Task: estimate the r2SCAN+rVV10 result for a surface W atom (bonded to 10 W, and to C of the adsorbate; level with the adsorbate-free surface's top heavy atom) beside intact adsorbed CO2 on clean (110) surface of tungsten (coverage 0.88 per nm²) (remark: at best metastable, as a reacted form is lower).
Answer: min. W-W bond distance 2.68 angstrom, length of the longest tungsten–tungsten bond 3.36 angstrom and W–C bond length to the adsorbate 2.10 angstrom